gallium(III) arsenide (GaAs), +0.75% shear deformation between [110] and [001] by mBJ → mh* (harmonic average over directions) 0.175 m_e; vs expt.: unstrained GaAs (F-43m): hole mass = 0.51 m_e (300 K)
GaAlN2 [R3m], +1.6% (0001) biaxial strain by GGA-PBE → mh* (harmonic average over directions) 0.476 m_e
c-boron nitride, -2% (111) biaxial strain by non-SCC DFTB (tight binding) → mh* (harmonic average over directions) 0.602 m_e, strain energy 12.50 meV/atom, mean in-plane stress σ∥ (positive = tensile) -16.72 GPa
Al3P2As [P3m1] by DFT-LDA → mh* (harmonic average over directions) 0.308 m_e